According to r2SCAN, the (100) surface of monoclinic ordered AlP$_{0.6}$As$_{0.4}$ [C2] (17.6 Å film) has a surface formation energy of 1.62 J/m2.
According to MS0, the (100) surface of monoclinic TiWO$_3$ [C2/m] (10.4 Å film) (remark: doubtful: it includes the strain energy of another functional's geometry) has a surface formation energy of 1.27 J/m2.
At the r2SCAN level, the (100) surface of K2NaI3 [Immm] (7.2 Å film) shows a surface formation energy of 0.22 J/m2.
According to PBEsol, the (110) surface of monoclinic SrAuBiSe$_3$ [P2$_1$/m] (10.8 Å film) has a surface formation energy of 0.62 J/m2.
At the HSE06 level, the (110) surface of Y2PdGa [Fm-3m] (5.0 Å film) (remark: doubtful: it includes the strain energy of another functional's geometry) shows a surface formation energy of 1.06 J/m2.
According to PBEsol, the (001) surface of AgCu [P21/m] (17.9 Å film) has a surface formation energy of 1.32 J/m2.
According to PBEsol, the (001) surface of orthorhombic Ba$_3$CaMg [Cmcm] (9.3 Å film) has a surface formation energy of 0.39 J/m2.
According to PBEsol, the (010) surface of monoclinic Ag$_2$Pd$_3$Sn [C2/m] (8.3 Å film) has a surface formation energy of 1.38 J/m2.
According to MACE-MPA-0 (machine-learned potential), the (100) surface of orthorhombic Na$_2$PtSe$_2$ [Cmc2$_1$] (3.7 Å film) has a surface formation energy of 0.62 J/m2.
At the PBEsol level, the (010) surface of orthorhombic GeSiCSn [Pmm2] (16.9 Å film) shows a surface formation energy of 1.05 J/m2.
At the r2SCAN level, the (010) surface of AuGaSe2 [Pna21] (4.3 Å film) shows a surface formation energy of -0.01 J/m2.
At the MS-PBEl level, the (100) surface of tetragonal PrAgSb$_2$ [P4/nmm] (4.3 Å film) (remark: doubtful: it includes the strain energy of another functional's geometry) shows a surface formation energy of 0.77 J/m2.
According to SCAN+rVV10, the (010) surface of MgCdHgTe3 [Cm] (4.6 Å film) (remark: doubtful: it includes the strain energy of another functional's geometry) has a surface formation energy of 0.29 J/m2.
According to MACE-MPA-0+D3(BJ) (machine-learned potential), the (100) surface of orthorhombic ZnTe [Pmmn] (8.6 Å film) has a surface formation energy of 0.37 J/m2. Experimentally, ZnTe (F-43m) has a surface energy of 0.56 J/m² ((110) face, fracture energy, fracture experiments).
According to PET-OMat-S (machine-learned potential), the (10-10) surface of hexagonal NbPdSi [P-62m] (9.2 Å film) has a surface formation energy of 2.02 J/m2.
At the r2SCAN level, the (010) surface of Y6PtZn5 [Cmmm] (14.9 Å film) shows a surface formation energy of 1.17 J/m2.